Calculated properties

compound; system; method; remark; nuclear quadrupole coupling constant C_Q of ¹⁷O [MHz]
amorphous InGaZnO4 of low density (5.53 g/cm³); "O atom (bonded to 1 In, 1 Ga and 2 Zn; 3.06 Å from the defect) at an O vacancy holding one H (charge +1; as H on metal; the missing O was bonded to 2 In and 1 Ga; nearest metals In at 2.1 Å, In at 2.2 Å, Ga at 2.9 Å, Zn at 3.8 Å and Zn at 4.1 Å)"; LAK on r2SCAN geometries; "such values missed their lab check; a learned potential made the glass"; -1.20